We ran HSE06 on Ti3ZnAl [Cmcm] (remark: doubtful: it includes the strain energy of another functional's geometry) and found that its formation energy from the elements is -0.2 eV per atom. We ran optB88-vdW on β-lithium orthotantalate [No. 15] (remark: doubtful: it includes the strain energy of another functional's geometry) and found that its formation energy from the elements is -2.8 eV per atom. When CuInGa3 [P21/m] is calculated with LDA (remark: doubtful: it includes the strain energy of another functional's geometry), the formation energy from the elements is 0.0 eV per atom. When Al2InNP2 [No. 44] is calculated with SG4 (remark: doubtful: it includes the strain energy of another functional's geometry), the formation energy from the elements is -0.5 eV per atom. When ScInN2 [Pmc21] is calculated with GAM, the formation energy from the elements is -0.4 eV per atom. When Ag3AsCsPRb2 [No. 160] is calculated with r2SCAN, the formation energy from the elements is -0.4 eV per atom. When AsGa4N2P [No. 8] is calculated with MACE-MPA-0 (machine-learned potential), the formation energy from the elements is -0.2 eV per atom. When Zr3Pt2PdZn3 [P-62m] is calculated with PBEsol, the formation energy from the elements is -0.8 eV per atom. When In3GaAl4Sb7As [Pm] is calculated with LDA (remark: doubtful: it includes the strain energy of another functional's geometry), the formation energy from the elements is -0.1 eV per atom. When AlO3V [No. 12] is calculated with r2SCAN, the formation energy from the elements is -2.9 eV per atom. We ran rVV10 on Al2IrTi [No. 119] (remark: doubtful: it includes the strain energy of another functional's geometry) and found that its formation energy from the elements is -0.6 eV per atom. We ran SCAN+rVV10 on Bi2CaO6 [No. 162] (remark: doubtful: it includes the strain energy of another functional's geometry) and found that its formation energy from the elements is -1.5 eV per atom.